Calculated properties

Calculations on RhPS in Pca21 with DFT-r2SCAN yield an elastic constant (C44) of 90.6 GPa, an elastic constant (C55) of 91.1 GPa and an elastic constant (C66) of 92.2 GPa.

With DFT-r2SCAN, we obtain for Ba3Si6O9N4 in #143 an elastic constant (C15) of -16.3 GPa.

Calculations on In(NO3)3 in Cc with DFT-r2SCAN yield an elastic constant (C46) of -8.0 GPa.

Calculations on NiCr3(PO4)4 in #6 with r2SCAN+U and HSE06 yield an elastic constant (C46) of 1.0 GPa.

With r2SCAN+rVV10 and r2SCAN, we obtain for SrCl2·6H2O in #150 an elastic constant (C11) of 44.9 GPa, an elastic constant (C12) of 27.2 GPa, an elastic constant (C13) of 15.0 GPa, an elastic constant (C33) of 32.5 GPa, an elastic constant (C44) of 12.2 GPa and an elastic constant (C14) of 1.4 GPa.

With r2SCAN+U and HSE06, we obtain for FeTiO3 in Cc an elastic constant (C46) of 8.2 GPa.

With r2SCAN+U and HSE06, we obtain for CaLaFeTiO6 in #7 an elastic constant (C11) of 313 GPa, an elastic constant (C12) of 126 GPa, an elastic constant (C13) of 132 GPa, an elastic constant (C22) of 286 GPa, an elastic constant (C23) of 119 GPa and an elastic constant (C33) of 301 GPa.

With r2SCAN+U and HSE06, we obtain for FeScIn2O6 in #146 an elastic constant (C11) of 319 GPa, an elastic constant (C12) of 161 GPa, an elastic constant (C13) of 122 GPa, an elastic constant (C33) of 247 GPa, an elastic constant (C44) of 75.8 GPa and an elastic constant (C14) of 9.2 GPa.

With r2SCAN+U and HSE06, we obtain for BaFe2F8 in #5 an elastic constant (C46) of -15.1 GPa.

With r2SCAN+rVV10 and r2SCAN, we obtain for MgCdSn2P4 in I-4 an elastic constant (C11) of 91.9 GPa, an elastic constant (C12) of 52.5 GPa, an elastic constant (C13) of 54.1 GPa, an elastic constant (C33) of 88.9 GPa, an elastic constant (C44) of 41.4 GPa and an elastic constant (C66) of 39.4 GPa.

Calculations on Mg2ZnMoO6 in #146 with DFT-r2SCAN yield an elastic constant (C15) of 1.4 GPa.

Calculations on TeOF2 in #4 with DFT-r2SCAN yield an elastic constant (C46) of -4.9 GPa.